First-principles data

Task: estimate the r²SCAN result for ScAcO2S (P4mm).
Answer: O-site Vzz -2.02 ×10²¹ V/m², (Vxx − Vyy)/Vzz at the O site 0.51, size of the O NMR quadrupolar coupling CQ 1.25 MHz, highest O NQR frequency 0.358 MHz, S-site Vzz 1.77 ×10²¹ V/m² and (Vxx − Vyy)/Vzz at the S site 0.00

Q: What does r²SCAN give for Zn4AgNi (C2/m)?
A: The reflectivity (450 nm) is 60 %, the reflectivity (550 nm) is 57 %, the reflectivity (633 nm) is 58 % and the reflectivity (650 nm) is 59 %.

Task: estimate the r²SCAN result for PdCoY2 (P4/mmm).
Answer: calculated VBM–CBM gap 0.0 eV

Q: What does r²SCAN give for NiHfBC (P4/nmm) (remark: metallic, and in good metals electrons carry most of the heat)?
A: The Pugh's ratio B/G is 1.93, the longitudinal wave speed cL is 6.22 km s⁻¹, the speed of sound (transverse waves) is 3.44 km s⁻¹, the Debye-averaged speed of sound is 3.83 km s⁻¹, the Debye temperature is 523 K and the minimum phonon thermal conductivity is 1.5 W m⁻¹ K⁻¹.

Q: What does r²SCAN give for IrRhMgSi (F-43m)?
A: The E_form is -0.7 eV per atom.

Task: estimate the r²SCAN+rVV10 result for Rb5SbO4Cl2 (Amm2).
Answer: size of the Cl NMR quadrupolar coupling CQ 5.21 MHz and highest Cl NQR frequency 2.65 MHz

Task: estimate the r²SCAN result for PdNaH2 (P4/mmm).
Answer: Im ε_inter at ħω = 0.5 eV 0.00, Im ε_inter at ħω = 0.75 eV 0.01, Im ε_inter at ħω = 1 eV 1.7, Im ε_inter at ħω = 1.25 eV 3.2, Im ε_inter at ħω = 1.5 eV 3.5 and Im ε_inter at ħω = 2 eV 7.6

Q: What does r²SCAN give for PbPdSiP4O14 (P21/m)?
A: The elastic stiffness constant C46 is 17.2 GPa.